Calculated properties

Task: estimate the r2SCAN+SOC result for La6NO5 (space group C2/m).
Answer: density of states within about 0.4 eV of the Fermi level 0.425 states/eV per atom

Task: estimate the r²SCAN result for the (010) surface plane of intermetallic Sc3CoCu2 (space group Cmmm) (6.7 Å film) (remark: doubtful).
Answer: largest spin moment on one atom 1.178 μB

Q: What does PBEsol give for a neutral fluorine vacancy (VF) (3-fold site) in lithium calcium uranium fluoride LiCaUF8 (space group I-4) (33-atom cell)?
A: The net spin moment of the cell is 4 μB and the largest spin moment on one atom is 1.184 μB.

Q: What does PET-OMAD-S (machine-learned potential) give for the (100) surface plane of Rh3BSn (space group I4/mcm) (8.6 Å film)?
A: The surface energy is 1.9 J/m².

Q: What does HISS give for Se substituting for S in a sheet of InBiS (1 in 12)?
A: The electron affinity is 3.2 eV.

Task: estimate the r2SCAN+rVV10 result for a neutral cadmium vacancy (VCd) (next to 3 S and 1 Te) in ordered CdS0.5Te0.5 (space group Pmn2_1) (32-atom cell, from the pure elements).
Answer: formation energy 3.4 eV

Task: estimate the HISS result for the (101) surface of Sc3Ru2Al (space group P4/mmm) (12.3 Å film).
Answer: theoretical band gap 0.0 eV

Task: estimate the r²SCAN result for the (010) surface plane of lanthanum bismuth nitride La7Bi3N2 (space group Cmmm) (12.7 Å film).
Answer: work function 2.5 eV

Task: estimate the HISS result for the (100) surface of YB (space group Cmcm) (3.5 Å film).
Answer: theoretical band gap 0.0 eV

Task: estimate the HSE06 result for the (010) surface plane of intermetallic La3In2Ga2 (space group C2/m) (6.2 Å film).
Answer: density of states within about 0.2 eV of the Fermi level 0.601 states/eV per atom

Q: What does PBEsol+D3(BJ) give for the (11-20) surface plane of lithium beryllium arsenide LiBeAs (space group P6_3mc) (9.6 Å film)?
A: The theoretical smallest direct gap is 0.982 eV.

Q: What does HSE06 give for the (0001) surface plane of intermetallic CaAu3Zn3 (space group P6_3/m) (6.3 Å film)?
A: The theoretical band gap is 0.0 eV.

Q: What does r²SCAN give for intermetallic Mo6Cr7 (space group R-3m)?
A: The lattice constant a is 4.804 Å and the lattice constant c is 26.28 Å.

Q: What does r²SCAN give for a neutral thallium vacancy (VTl) (site 2 of 2) in rubidium lanthanum thallium iodide RbLaTl2I6 (space group R3) (30-atom cell, from the pure elements)?
A: The formation energy is 2.3 eV.

Q: What does LDA give for phosphorus incorporated on the sulfur sublattice (PS) in ordered CuBS0.5Se1.5 (space group C2) (1 in 4) (remark: doubtful: it includes the strain energy of another functional's geometry)?
A: The substitution energy is 1.1 eV.

Task: estimate the r²SCAN result for a neutral oxygen vacancy (VO) (site 2 of 8) in ordered Hf0.5Ti0.5SiO4 (space group Cm) (36-atom cell).
Answer: largest shift of a host atom 0.776 Å

Task: estimate the optPBE-vdW result for a sheet of Sb2S3 (space group P21/c) (4 layers).
Answer: ionization potential 5.8 eV

Q: What does HSE06 give for the (100) surface plane of calcium aluminum telluride CaAl2Te4 (space group P4/nbm) (12.0 Å film)?
A: The theoretical smallest direct gap is 2.478 eV.

Q: What does BEEF-vdW give for the barium rhodium silicide BaRh2Si2 (space group P2_1/c) (remark: doubtful: it includes the strain energy of another functional's geometry)?
A: The formation energy is -0.8 eV per atom.

Q: What does HSE06 give for the (100) surface of V4Ru4Ir5 (space group I4/m) (9.7 Å film)?
A: The theoretical band gap is 0.0 eV.

Task: estimate the r2SCANh result for ordered Cd0.125Zn0.875Se0.125Te0.875 (space group Pm).
Answer: theoretical widest gap near the Fermi level 1.792 eV and theoretical gap between filled and empty levels 1.792 eV

Task: estimate the PBEsol result for vanadium incorporated on the niobium sublattice in sodium niobium fluoride Na2NbF6 (space group P4_2/mnm) (1 in 4).
Answer: density of states within about 0.4 eV of the Fermi level 0.421 states/eV per atom, spin polarisation near the Fermi level 85.56 %, net spin moment of the cell 4 μB and largest spin moment on one atom 1.355 μB

Task: estimate the r²SCAN result for the (110) surface of FeCoZn (space group I4mm) (10.1 Å film).
Answer: net magnetic moment 1.5 μB per atom

Q: What does r²SCAN give for S substituting for F in KF (space group Pm-3m) (1 in 16)?
A: The net spin moment of the cell is 1 μB and the largest spin moment on one atom is 0.514 μB.

Task: estimate the r²SCAN result for the (110) surface plane of yttrium iron fluoride YFeF6 (space group Fm-3m) (8.7 Å film).
Answer: net magnetic moment 0.6 μB per atom

Task: estimate the PBEsol result for the (010) surface of Ti2TaMo6 (space group C2/m) (19.8 Å film).
Answer: work function 4.8 eV

Q: What does MACE-MPA-0 (machine-learned potential) give for the hafnium zirconium oxide HfZr5O6 (space group P-62m) (remark: doubtful: it relaxed to a cell whose proportions differ from the given one's by over 8%)?
A: The formation energy is -2.4 eV per atom.

Task: estimate the r²SCAN result for the (101) surface plane of lanthanum tantalum nitride La3Ta2N6 (space group I4/mmm) (4.0 Å film).
Answer: density of states within about 0.2 eV of the Fermi level 0.483 states/eV per atom

Q: What does SCAN+rVV10 give for a neutral Pt-on-Sc antisite (site 2 of 3) in Sc5PtNi4 (space group P4/mmm) (40-atom cell, from the pure elements) (remark: doubtful: it includes the strain energy of another functional's geometry)?
A: The formation energy is 0.1 eV.

Q: What does PBEsol give for the (110) surface plane of triclinic CuWO4 (3.4 Å film) (remark: not the ground state)?
A: The ionization potential is 6.9 eV.

Q: What does AM05 give for the neutral carbon interstitial (C_{i}) in intermetallic Mg14NiSn (space group P-6m2) (32-atom cell, from the pure elements) (remark: doubtful: it includes the strain energy of another functional's geometry)?
A: The formation energy is 1.1 eV.

Task: estimate the r2SCAN+rVV10 result for Al substituting for B in Sc2Rh4Pt2B (space group I4/mmm) (1 in 4).
Answer: density of states within about 0.4 eV of the Fermi level 0.647 states/eV per atom